an isolated pair of neutral Rb and Xe atoms, lowest electronic state found, spin-unrestricted
functional: scalar-relativistic Hartree-Fock
remark: unlike r2SCAN's
net number of unpaired spins (1 Å apart): 3
net number of unpaired spins (1.4 Å apart): 3

neutral V atom interacting with a neutral Cu atom in vacuum, most stable electronic state found within the spin-unrestricted approach
functional: scalar-relativistic r2SCAN
net number of unpaired spins (0.5 Å apart): 2
net number of unpaired spins (0.6 Å apart): 4
net number of unpaired spins (0.7 Å apart): 4
net number of unpaired spins (0.8 Å apart): 4
net number of unpaired spins (0.9 Å apart): 4
net number of unpaired spins (1 Å apart): 4

neutral Mg atom interacting with a neutral La atom in vacuum, most stable electronic state found within the spin-unrestricted approach
functional: scalar-relativistic Hartree-Fock
remark: unlike r2SCAN's
net number of unpaired spins (0.45 Å apart): 3
net number of unpaired spins (0.5 Å apart): 3
net number of unpaired spins (1.3 Å apart): 5
net number of unpaired spins (1.8 Å apart): 3
net number of unpaired spins (2 Å apart): 3

neutral He atom interacting with a neutral Rh atom in vacuum, most stable electronic state found within the spin-unrestricted approach
functional: scalar-relativistic MP2
remark: unlike r2SCAN's
net number of unpaired spins (2 Å apart): 1
net number of unpaired spins (2.8 Å apart): 1

neutral Al atom interacting with a neutral Ge atom in vacuum, most stable electronic state found within the spin-unrestricted approach
functional: scalar-relativistic r2SCAN
net number of unpaired spins (0.2 Å apart): 3
net number of unpaired spins (0.25 Å apart): 1
net number of unpaired spins (0.3 Å apart): 1
net number of unpaired spins (0.35 Å apart): 1
net number of unpaired spins (0.4 Å apart): 1
net number of unpaired spins (0.45 Å apart): 1

an isolated pair of neutral Ni and Lu atoms, lowest electronic state found, spin-unrestricted
functional: scalar-relativistic CCSD(T)
remark: unlike r2SCAN's
net number of unpaired spins (0.8 Å apart): 1

an isolated pair of neutral Nb and Tc atoms, lowest electronic state found, spin-unrestricted
functional: scalar-relativistic LDA
remark: unlike r2SCAN's
net number of unpaired spins (0.3 Å apart): 0.00
net number of unpaired spins (0.4 Å apart): 2
net number of unpaired spins (0.5 Å apart): 0.00
net number of unpaired spins (0.7 Å apart): 0.00

neutral B atom interacting with a neutral Sb atom in vacuum, most stable electronic state found within the spin-unrestricted approach
functional: scalar-relativistic r2SCAN
net number of unpaired spins (0.15 Å apart): 0.00
net number of unpaired spins (0.2 Å apart): 0.00
net number of unpaired spins (0.25 Å apart): 0.00
net number of unpaired spins (0.3 Å apart): 0.00
net number of unpaired spins (0.35 Å apart): 0.00
net number of unpaired spins (0.4 Å apart): 0.00

neutral Fe atom interacting with a neutral As atom in vacuum, most stable electronic state found within the spin-unrestricted approach
functional: scalar-relativistic r2SCAN
net number of unpaired spins (1.2 Å apart): 1
net number of unpaired spins (1.3 Å apart): 1
net number of unpaired spins (1.4 Å apart): 1
net number of unpaired spins (1.5 Å apart): 1
net number of unpaired spins (1.6 Å apart): 1
net number of unpaired spins (1.8 Å apart): 5

neutral Sb atom interacting with a neutral La atom in vacuum, most stable electronic state found within the spin-unrestricted approach
functional: scalar-relativistic r2SCAN
net number of unpaired spins (1.4 Å apart): 2
net number of unpaired spins (1.5 Å apart): 2
net number of unpaired spins (1.6 Å apart): 2
net number of unpaired spins (1.8 Å apart): 2
net number of unpaired spins (2 Å apart): 2
net number of unpaired spins (2.2 Å apart): 0.00

neutral K atom interacting with a neutral Zr atom in vacuum, most stable electronic state found within the spin-unrestricted approach
functional: scalar-relativistic r2SCAN
remark: spin-contaminated, so the true ground state's may differ
net number of unpaired spins (0.3 Å apart): 3

an isolated pair of neutral Mn and Kr atoms, lowest electronic state found, spin-unrestricted
functional: scalar-relativistic r2SCAN
net number of unpaired spins (0.6 Å apart): 1
net number of unpaired spins (0.7 Å apart): 1
net number of unpaired spins (0.8 Å apart): 1
net number of unpaired spins (0.9 Å apart): 1
net number of unpaired spins (1 Å apart): 3
net number of unpaired spins (1.1 Å apart): 3

neutral Li atom interacting with a neutral Mn atom in vacuum, most stable electronic state found within the spin-unrestricted approach
functional: scalar-relativistic ωB97M-V
remark: unlike r2SCAN's
net number of unpaired spins (2.4 Å apart): 6

neutral Ag atom interacting with a neutral Ba atom in vacuum, most stable electronic state found within the spin-unrestricted approach
functional: scalar-relativistic r2SCAN
net number of unpaired spins (1.5 Å apart): 1
net number of unpaired spins (1.6 Å apart): 1
net number of unpaired spins (1.8 Å apart): 1
net number of unpaired spins (2 Å apart): 1
net number of unpaired spins (2.2 Å apart): 1
net number of unpaired spins (2.4 Å apart): 1

an isolated pair of neutral Rb and Zr atoms, lowest electronic state found, spin-unrestricted
functional: scalar-relativistic Hartree-Fock
remark: unlike r2SCAN's
net number of unpaired spins (1.1 Å apart): 3
net number of unpaired spins (1.2 Å apart): 5

neutral Mo atom interacting with a neutral Cs atom in vacuum, most stable electronic state found within the spin-unrestricted approach
functional: scalar-relativistic r2SCAN
net number of unpaired spins (2.4 Å apart): 5
net number of unpaired spins (2.6 Å apart): 5
net number of unpaired spins (2.8 Å apart): 5
net number of unpaired spins (3 Å apart): 5